At the PBEsol level, the (10-10) face of Co<sub>5</sub>Ir (P-62m) (15.1 Å slab) shows a surface energy of 2.9 J/m2.

At the MACE-MPA-0 (machine-learned potential) level, Al<sub>2</sub>Ga<sub>2</sub>InP<sub>5</sub> (I-4m2) shows a shear modulus (Hill average) of 40.47 GPa, a Young's modulus (Hill average) of 104.6 GPa, an elastic constant C11 of 147.2 GPa, an elastic constant C12 of 39.81 GPa, an elastic constant C13 of 66.78 GPa and an elastic constant C33 of 115.9 GPa.

According to HSE06, the (11-20) face of Mo<sub>4</sub>C<sub>3</sub> (R3m) (6.0 Å slab) (remark: doubtful: it includes the strain energy of another functional's geometry) has a surface energy of 2.7 J/m2.

According to r2SCAN+SOC, a neutral Se vacancy in Hg3ZnS2Se2 (Pmm2) (32-atom cell, from the pure elements) (remark: doubtful: it includes the strain energy of another functional's geometry) has a formation energy of 1.6 eV.